MgZnAl3 [P21/m] by DFT-r2SCAN → plasma frequency 7.12 eV, rms Fermi velocity 9.80 ×10⁵ m/s, resistivity times mean free path 10.2 ×10⁻¹⁶ Ω m², lowest plasma frequency 6.53 eV, highest plasma frequency 7.46 eV, resistivity times mean free path along best axis 9.34 ×10⁻¹⁶ Ω m²
Ni2Mg2Sr [#139] by DFT-r2SCAN → plasma frequency 4.38 eV, rms Fermi velocity 5.31 ×10⁵ m/s, resistivity times mean free path 14.4 ×10⁻¹⁶ Ω m², lowest plasma frequency 3.83 eV, highest plasma frequency 5.31 eV, resistivity times mean free path along best axis 9.25 ×10⁻¹⁶ Ω m²
CuFeLaSi2 [#119] by DFT-r2SCAN → plasma frequency 2.62 eV, rms Fermi velocity 3.05 ×10⁵ m/s, resistivity times mean free path 24.1 ×10⁻¹⁶ Ω m², lowest plasma frequency 2.53 eV, highest plasma frequency 2.79 eV, resistivity times mean free path along best axis 22.7 ×10⁻¹⁶ Ω m²
Al3Au2IrZrHf2 [#38] by DFT-r2SCAN → plasma frequency 2.81 eV, rms Fermi velocity 3.66 ×10⁵ m/s, resistivity times mean free path 25.6 ×10⁻¹⁶ Ω m², lowest plasma frequency 2.07 eV, highest plasma frequency 3.85 eV, resistivity times mean free path along best axis 12.8 ×10⁻¹⁶ Ω m²
CaPdAl [Pnma] by DFT-r2SCAN → plasma frequency 4.18 eV, rms Fermi velocity 5.69 ×10⁵ m/s, resistivity times mean free path 16.9 ×10⁻¹⁶ Ω m², lowest plasma frequency 2.65 eV, highest plasma frequency 5.36 eV, resistivity times mean free path along best axis 10.2 ×10⁻¹⁶ Ω m²
AlAu3 [#71] by DFT-r2SCAN → plasma frequency 6.61 eV, rms Fermi velocity 11.3 ×10⁵ m/s, resistivity times mean free path 13.3 ×10⁻¹⁶ Ω m², lowest plasma frequency 5.28 eV, highest plasma frequency 7.30 eV, resistivity times mean free path along best axis 11.5 ×10⁻¹⁶ Ω m²
Ga12Rh6La [#166] by DFT-r2SCAN → plasma frequency 3.07 eV, rms Fermi velocity 4.89 ×10⁵ m/s, resistivity times mean free path 27.1 ×10⁻¹⁶ Ω m², lowest plasma frequency 2.71 eV, highest plasma frequency 3.23 eV, resistivity times mean free path along best axis 25.3 ×10⁻¹⁶ Ω m²
Zn5Ir7B3 [#51] by DFT-r2SCAN → plasma frequency 4.20 eV, rms Fermi velocity 5.69 ×10⁵ m/s, resistivity times mean free path 16.8 ×10⁻¹⁶ Ω m², lowest plasma frequency 2.31 eV, highest plasma frequency 6.08 eV, resistivity times mean free path along best axis 8.49 ×10⁻¹⁶ Ω m²
Ir7RhCr4 [#2] by DFT-r2SCAN → plasma frequency 3.56 eV, rms Fermi velocity 2.94 ×10⁵ m/s, resistivity times mean free path 12.6 ×10⁻¹⁶ Ω m², lowest plasma frequency 2.99 eV, highest plasma frequency 4.07 eV, resistivity times mean free path along best axis 10.5 ×10⁻¹⁶ Ω m²
La6Si2BiTe3 [#12] by r2SCAN+rVV10 → plasma frequency 2.52 eV, rms Fermi velocity 5.81 ×10⁵ m/s, resistivity times mean free path 46.6 ×10⁻¹⁶ Ω m², lowest plasma frequency 2.18 eV, highest plasma frequency 2.80 eV, resistivity times mean free path along best axis 39.1 ×10⁻¹⁶ Ω m²
EuAu2Al2 [P4/nmm] by DFT-r2SCAN → plasma frequency 3.85 eV, rms Fermi velocity 4.38 ×10⁵ m/s, resistivity times mean free path 15.4 ×10⁻¹⁶ Ω m², lowest plasma frequency 2.86 eV, highest plasma frequency 4.26 eV, resistivity times mean free path along best axis 12.9 ×10⁻¹⁶ Ω m²
MnCa3N4 [#62] by DFT-r2SCAN → plasma frequency 0.79 eV, rms Fermi velocity 1.13 ×10⁵ m/s, resistivity times mean free path 97.4 ×10⁻¹⁶ Ω m², lowest plasma frequency 0.73 eV, highest plasma frequency 0.85 eV, resistivity times mean free path along best axis 92.6 ×10⁻¹⁶ Ω m²
CoHf6Ge2 [#189] by DFT-r2SCAN → plasma frequency 3.55 eV, rms Fermi velocity 3.21 ×10⁵ m/s, resistivity times mean free path 13.0 ×10⁻¹⁶ Ω m², lowest plasma frequency 2.29 eV, highest plasma frequency 5.22 eV, resistivity times mean free path along best axis 6.18 ×10⁻¹⁶ Ω m²
Zr2GeSi [#11] by DFT-r2SCAN → plasma frequency 2.56 eV, rms Fermi velocity 4.84 ×10⁵ m/s, resistivity times mean free path 37.9 ×10⁻¹⁶ Ω m², lowest plasma frequency 2.49 eV, highest plasma frequency 2.60 eV, resistivity times mean free path along best axis 35.7 ×10⁻¹⁶ Ω m²
PtRu2Hf3 [#123] by DFT-r2SCAN → plasma frequency 5.00 eV, rms Fermi velocity 5.30 ×10⁵ m/s, resistivity times mean free path 11.2 ×10⁻¹⁶ Ω m², lowest plasma frequency 4.58 eV, highest plasma frequency 5.76 eV, resistivity times mean free path along best axis 8.37 ×10⁻¹⁶ Ω m²
CaSc4Se5 [C2/m] by DFT-r2SCAN → plasma frequency 3.06 eV, rms Fermi velocity 4.04 ×10⁵ m/s, resistivity times mean free path 22.6 ×10⁻¹⁶ Ω m², lowest plasma frequency 2.17 eV, highest plasma frequency 4.02 eV, resistivity times mean free path along best axis 14.6 ×10⁻¹⁶ Ω m²
CrB [#62] by DFT-r2SCAN → plasma frequency 2.43 eV, rms Fermi velocity 1.45 ×10⁵ m/s, resistivity times mean free path 13.3 ×10⁻¹⁶ Ω m², lowest plasma frequency 2.30 eV, highest plasma frequency 2.52 eV, resistivity times mean free path along best axis 12.3 ×10⁻¹⁶ Ω m²
Zn3PdY3 [#44] by DFT-r2SCAN → plasma frequency 3.14 eV, rms Fermi velocity 3.30 ×10⁵ m/s, resistivity times mean free path 17.9 ×10⁻¹⁶ Ω m², lowest plasma frequency 2.01 eV, highest plasma frequency 3.85 eV, resistivity times mean free path along best axis 12.9 ×10⁻¹⁶ Ω m²
AuIrCa2N [#123] by DFT-r2SCAN → plasma frequency 5.15 eV, rms Fermi velocity 7.48 ×10⁵ m/s, resistivity times mean free path 14.7 ×10⁻¹⁶ Ω m², lowest plasma frequency 3.26 eV, highest plasma frequency 7.63 eV, resistivity times mean free path along best axis 7.06 ×10⁻¹⁶ Ω m²
SrPt2GaGe [P4/nmm] by DFT-r2SCAN → plasma frequency 4.87 eV, rms Fermi velocity 5.71 ×10⁵ m/s, resistivity times mean free path 12.3 ×10⁻¹⁶ Ω m², lowest plasma frequency 3.75 eV, highest plasma frequency 5.34 eV, resistivity times mean free path along best axis 10.1 ×10⁻¹⁶ Ω m²
Y4BBr6 [Pbam] by r2SCAN+rVV10 → plasma frequency 1.49 eV, rms Fermi velocity 3.10 ×10⁵ m/s, resistivity times mean free path 70.2 ×10⁻¹⁶ Ω m², lowest plasma frequency 0.48 eV, highest plasma frequency 2.49 eV, resistivity times mean free path along best axis 26.3 ×10⁻¹⁶ Ω m²
Sr3Ni6Sb4P2 [Immm] by DFT-r2SCAN → plasma frequency 3.14 eV, rms Fermi velocity 3.26 ×10⁵ m/s, resistivity times mean free path 18.4 ×10⁻¹⁶ Ω m², lowest plasma frequency 1.85 eV, highest plasma frequency 3.63 eV, resistivity times mean free path along best axis 14.2 ×10⁻¹⁶ Ω m²
Sr2Rh3Ga [R-3m] by DFT-r2SCAN → plasma frequency 3.80 eV, rms Fermi velocity 5.14 ×10⁵ m/s, resistivity times mean free path 18.2 ×10⁻¹⁶ Ω m², lowest plasma frequency 3.68 eV, highest plasma frequency 4.04 eV, resistivity times mean free path along best axis 17.7 ×10⁻¹⁶ Ω m²
Ba2LaPt4Sn3 [P-4m2] by DFT-r2SCAN → plasma frequency 3.12 eV, rms Fermi velocity 4.45 ×10⁵ m/s, resistivity times mean free path 24.5 ×10⁻¹⁶ Ω m², lowest plasma frequency 2.06 eV, highest plasma frequency 3.53 eV, resistivity times mean free path along best axis 19.0 ×10⁻¹⁶ Ω m²
AuAg4Te5 [#87] by r2SCAN+rVV10 → plasma frequency 5.26 eV, rms Fermi velocity 7.25 ×10⁵ m/s, resistivity times mean free path 13.5 ×10⁻¹⁶ Ω m², lowest plasma frequency 4.50 eV, highest plasma frequency 6.53 eV, resistivity times mean free path along best axis 9.42 ×10⁻¹⁶ Ω m²
Mo2Ta3Ti [#123] by DFT-r2SCAN → plasma frequency 5.67 eV, rms Fermi velocity 4.48 ×10⁵ m/s, resistivity times mean free path 7.32 ×10⁻¹⁶ Ω m², lowest plasma frequency 3.85 eV, highest plasma frequency 6.39 eV, resistivity times mean free path along best axis 5.72 ×10⁻¹⁶ Ω m²
LaMnAl4 [Pmma] by DFT-r2SCAN → plasma frequency 2.05 eV, rms Fermi velocity 3.26 ×10⁵ m/s, resistivity times mean free path 42.0 ×10⁻¹⁶ Ω m², lowest plasma frequency 1.69 eV, highest plasma frequency 2.44 eV, resistivity times mean free path along best axis 32.0 ×10⁻¹⁶ Ω m²
In14SnSb [Amm2] by DFT-r2SCAN → plasma frequency 6.43 eV, rms Fermi velocity 9.57 ×10⁵ m/s, resistivity times mean free path 12.4 ×10⁻¹⁶ Ω m², lowest plasma frequency 5.35 eV, highest plasma frequency 7.26 eV, resistivity times mean free path along best axis 9.82 ×10⁻¹⁶ Ω m²
Pt2Ni9Co [#123] by DFT-r2SCAN → plasma frequency 5.95 eV, rms Fermi velocity 3.65 ×10⁵ m/s, resistivity times mean free path 6.91 ×10⁻¹⁶ Ω m², lowest plasma frequency 5.94 eV, highest plasma frequency 5.96 eV, resistivity times mean free path along best axis 6.83 ×10⁻¹⁶ Ω m²
CuMnTi2 [#123] by DFT-r2SCAN → plasma frequency 5.22 eV, rms Fermi velocity 3.59 ×10⁵ m/s, resistivity times mean free path 7.46 ×10⁻¹⁶ Ω m², lowest plasma frequency 5.03 eV, highest plasma frequency 5.57 eV, resistivity times mean free path along best axis 6.26 ×10⁻¹⁶ Ω m²
Zn8Mg3Ca [#160] by DFT-r2SCAN → plasma frequency 5.44 eV, rms Fermi velocity 8.66 ×10⁵ m/s, resistivity times mean free path 15.3 ×10⁻¹⁶ Ω m², lowest plasma frequency 5.35 eV, highest plasma frequency 5.62 eV, resistivity times mean free path along best axis 14.4 ×10⁻¹⁶ Ω m²
Cu12Ni5La2 [#166] by DFT-r2SCAN → plasma frequency 3.02 eV, rms Fermi velocity 3.29 ×10⁵ m/s, resistivity times mean free path 19.7 ×10⁻¹⁶ Ω m², lowest plasma frequency 2.90 eV, highest plasma frequency 3.25 eV, resistivity times mean free path along best axis 17.2 ×10⁻¹⁶ Ω m²